Simulation summary

r2SCAN meta-GGA predicts that CuSe7SnTb3 (space group P63, #173) has an occupation n_5d per Tb atom of 1.8, an occupation n_3d per Cu atom of 9.7, a centre of gravity of the occupied Cu 3d states with respect to the top of the valence band of -1.71 eV, an occupation n_5s per Sn atom of 1.3, a centre of gravity of the occupied Sn 5s states with respect to the top of the valence band of -8.24 eV and an occupation n_5p per Sn atom of 2.0.
r²SCAN+rVV10 predicts that ILaO (space group P4/nmm, #129) has an occupation n_5d per La atom of 1.3, a centre of gravity of the occupied La 5d states with respect to the top of the valence band of -2.51 eV, an occupation n_4f per La atom of 0.2, a centre of gravity of the occupied La 4f states with respect to the top of the valence band of -1.64 eV, an occupation n_2p per O atom of 4.7 and a centre of gravity of the occupied O 2p states with respect to the top of the valence band of -2.23 eV.
r2SCAN meta-GGA predicts that B6Gd2Re3 (space group C2/c, #15) has an occupation n_5d per Gd atom of 2.1, an occupied Gd 5d band center relative to the Fermi level of -3.28 eV, an occupation n_4f per Gd atom of 7.1, an occupied Gd 4f band center relative to the Fermi level of -4.71 eV, an occupation n_5d per Re atom of 5.8 and an occupied Re 5d band center relative to the Fermi level of -3.41 eV.
r2SCAN meta-GGA predicts that B2Ru5ScV2 (space group Cmmm, #65) has an occupation n_3d per Sc atom of 1.8, an occupied Sc 3d band center relative to the Fermi level of -2.18 eV, an occupation n_3d per V atom of 3.7, an occupied V 3d band center relative to the Fermi level of -2.21 eV, an occupation n_4d per Ru atom of 7.3 and an occupied Ru 4d band center relative to the Fermi level of -2.85 eV.